SevenNet-l3i5 (machine-learned potential) run on monoclinic Ge2Sn2S3Se in Cm (remark: without LO-TO splitting) finished: highest Γ-point phonon frequency = 244 cm^-1